Within DFT-HSE06, a Si dangling bond (backed by three C) with added NH2 near the interface of SiO2 on the polar faces of 4H-SiC (model 3) (0.7 Å inside 4H-SiC from interface 1, SiO2/4H-SiC on the (0001) Si face) (remark: one site in one model; the site was built around H, so may be tight; a lower structure may be missing; its depth differs with its charge; not checked against measurements) is found to have a passivation reaction energy (negative if exothermic) exchanging atoms with N2 molecules and H2 molecules (Fermi level at mid-gap of 4H-SiC) of -2.94 eV and a passivation reaction energy (negative if exothermic) from NH3, releasing 1/2 H2 (Fermi level at mid-gap of 4H-SiC) of -1.83 eV. Within all-electron r2SCAN ΔSCF on r2SCAN+rVV10 geometries, an N atom (bonded to C) of gaseous hydrogen cyanide (HCN) (gas phase, single molecule) is found to have a core-level N 1s binding-energy shift (relative to N bonded to 3 H in gaseous NH3) of 1.18 eV. An O atom (bonded to 3 In; 2.62 Å from the defect) at an O vacancy (charge +2; the missing O was bonded to 4 In; nearest metals In at 2.1 Å, In at 2.4 Å, In at 2.6 Å, In at 3.1 Å and In at 3.1 Å) in non-crystalline In-Zn oxide of metal composition In:Zn = 5:1 was studied in DFT-r2SCAN (remark: such values missed their lab check; a learned potential made the glass), where its quadrupole coupling C_Q of ¹⁷O equals 5.19 MHz and its field-gradient asymmetry η equals 0.60. H interstitial at the asymmetric Σ75 (3 -4 0)/(2 -11 10) grain boundary in bcc Mo (52.2°) (site 190 of 210, sorted from most to least stable with an ML potential, 0.67 solute atoms nm⁻²) was studied in DFT-r2SCAN, where its shortest H-Mo distance equals 1.83 Å, its Bader charge of the H solute equals -0.55 e and its Voronoi volume of the H solute equals 8.8 Å³. Tc_Al in sapphire (alumina) (total magnetization (μB): 3 for q = +1, 2 for q = 0) was studied in DFT-r2SCAN, where its mass-weighted displacement ΔQ between the charge states (+1/0) equals 0.90 amu^½ Å and its largest displacement of an atom between the charge states (+1/0) equals 0.07 Å. A surface Al atom (bonded to 3 N, and to Cl of the adsorbate; level with the adsorbate-free surface's top heavy atom) beside intact adsorbed SiHCl3 on bare AlN (10-10) substrate (adsorbed at an areal density of 1.08/nm²) was studied in PBEsol ΔSCF on r2SCAN+rVV10 geometries (remark: its lab check passed, but had no case like this; partly dissociated, with a bond stretched by over 18%; at best metastable, as a reacted form is lower), where its core-level Al 2p3/2 binding-energy shift (relative to the substrate's own line) equals 0.46 eV. Lu on Hf's site next to a vacancy of O in monoclinic HfO2 in P21/c (on the O site with 3 Hf neighbours at a mean 2.08 Å, net spin 1 μB at charge 0 and 0 μB at charge -1) was studied in DFT-HSE06 (remark: such barriers missed their lab check, and real ones can be far lower), where its classical capture barrier from the configuration-coordinate curves (electron capture at charge 0) equals 0.02 eV and its Marcus capture barrier (electron capture at charge 0) equals 0.01 eV. Within DFT-HSE06, H interstitial in amorphous Sn-Zn-O (Sn:Zn = 1:1) (structure 3, 155 atoms per cell, E_F = E_C, μ = ½E(H2)) (remark: a learned potential made the glass; not checked against measurements) is found to have a formation energy at the most stable site (charge +1) of -1.14 eV and a formation energy at the most stable site (charge -1, counting only the hydride at -1) of 1.07 eV. Within ωB97X-D3(BJ), the product complex of the gas-phase protolysis Mo(CH2CHCH2)Cp(CO)2 + CH3CH(CH3)OH → Mo(CH3CH(CH3)O)Cp(CO)2 + CH3CHCH2 (singlet state) is found to have a H-C distance (bond that the reaction forms) of 1.10 Å and a H-C Mayer bond order (bond that the reaction forms) of 0.96. Within r2SCAN on HSE06 geometries, As_In in indium phosphide (charge +1, spin 1/2, about Td symmetry, nucleus: In with 4 P at 2.56 to 2.57 Å, 6.5 Å from the atom with the most spin, mean of 12 alike) is found to have a net spin on the atom (in its Voronoi cell) of 0.002 electrons. Si2H6* → SiH3SiH2* + H* on Si-terminated C54-TiSi2(111) with 5.9 I/nm² preadsorbed (1.36 nm² surface supercell) was studied in optB88-vdW//rev-vdW-DF2 (remark: the same calculation in rev-vdW-DF2 missed its lab check on clean surfaces' barriers; the layer has a lower arrangement that the search missed; the surface itself rearranges; the layer rearranges into a higher form than its reference, and a lower one may exist; any barrier to entering the layer is left out), where its energy of the transition state relative to the gas-phase reactant equals 0.25 eV. Within LAK with a full core hole on r2SCAN geometries, an O atom (neighbours Ga at 1.82 Å (which has 4 O), In at 2.11 Å (6 O), In at 2.19 Å (5 O)) in amorphous InGaZnO_x (In/Ga/Zn molar ratio 3/1/1) (pristine, quenched model 7, 1 eV broadening, energies calibrated against the measured ZnO peak) (remark: not checked against measurements; a learned potential made the glass) is found to have a peak cross-section of the O K-edge absorption (1st of 2 peaks) of 1.24 Mb and a peak cross-section of the O K-edge absorption (2nd of 2 peaks) of 0.36 Mb. Within r2SCAN ΔSCF on r2SCAN+rVV10 geometries, a Mo atom (in a molecule with no bond to the surface; bonded to 4 N) of intact adsorbed Mo(NtBu)2(NMe2)2 on α-cristobalite SiO2(101) slab terminated by 2.4 Me3SiO and 2.4 OH groups per nm² of surface (adsorbed at an areal density of 0.61/nm²) (remark: its lab check passed, but had no case like this; one of several forms of this termination; its calibration, in a metal, may not carry over; less sure for a transition metal in a compound) is found to have a core-level Mo 3d5/2 binding energy (from the vacuum level of the adsorbate-free surface, calibrated to one measured line) of 234.55 eV. The reaction O(surface) + 1/2 S2(g) → S(surface) + 1/2 O2(g) on initially bare bixbyite Y2O3(111) carrying 9.3 substitutional S per nm² on O sites (surface unit cell of 1.94 nm²) was studied in r2SCAN+rVV10 (remark: not checked against measurements; a rebuilt layer, which a real surface needn't reach), where its mean reaction energy (from zero up to this coverage) equals 1.84 eV. Within PBEsol on r2SCAN geometries, one impact of a neutral 25 eV Ar atom on bare TiN(100) slab (incident along the normal, aimed at a point 0.1 Å from the highest Ti atom, on a line that passes 0.10 Å from Ti 0.2 Å below the top and 0.10 Å from N 2.2 Å below the top, slab at 0 K, at the moment of the greatest force on the projectile) (remark: not checked against measurements; one trajectory, not a mean) is found to have a potential energy (relative to the slab at rest and the projectile far away) of 14.93 eV. Within DFT-HSE06, C substituting for O, with H added, near the a-HfO2/a-InGaZnO4 interface (z = 6.7 Å into amorphous InGaZnO4, with z = 0 at interface 1) (remark: one site in one model; the passivant doesn't stay bonded at the defect; its depth differs with its charge) is found to have a net spin moment (charge state +4) of 1 μB and a largest Hirshfeld spin of one atom, on Ga (charge state +4) of 0.39 μB.